Computed values

crystal & symmetry & method & result \\
\hline
tetragonal Nb₂Rh₂InBi & No. 122 & r²SCAN & energy above hull 13 meV/atom; cohesive energy 5.10 eV/atom; density 9.85 g/cm³; formation energy with spin-orbit coupling -0.335 eV/atom \\
orthorhombic VCoNi & No. 63 & r²SCAN & states at the Fermi level per eV per atom of its element (V 3d) 0.60; states at the Fermi level per eV per atom of its element (Co 3d) 0.32; states at the Fermi level per eV per atom of its element (Ni 3d) 0.33 \\
Heusler Ru₂TiSn & - & r²SCAN & gap slope with pressure 0.9 meV/GPa; computed gap slope with log volume -0.19 eV; computed least direct gap slope with log volume -0.37 eV; hydrostatic bulk modulus 225 GPa \\
Rb2MnNp2Te6 & C2/m & r2SCAN+rVV10 & site moments (Mn) 4.31 μB; site moments (Np) 3.56 μB \\
Ba2Cu2CmNbO8 & P4/mmm & r2SCAN+U & largest spin moment within a sphere 6.51 μB \\
D019 YAl3 & P63/mmc & r²SCAN & unscreened plasma energy of free electrons 4.44 eV; least unscreened plasma energy over polarisations 3.60 eV; lowest plasmon 14.62 eV; sunlight absorbed by an opaque piece 39 %; daylight through a 10 nm film 14 %; width of hyperbolic range 0.00 eV \\
monoclinic BaWN₃ & No. 12 & r²SCAN & elastic constant (C11) 160 GPa; elastic constant (C12) 94.9 GPa; elastic constant (C13) 73.4 GPa; elastic constant (C22) 187 GPa; elastic constant (C23) 102 GPa; elastic constant (C33) 153 GPa \\
orthorhombic Dy₂ZrS₅ & No. 62 & r²SCAN & field gradient Vzz (Zr) 4.34 ×10²¹ V/m²; field gradient's asymmetry (Zr) 0.97; quadrupole coupling size (Zr) 18.5 MHz; highest NQR line (Zr) 4.91 MHz \\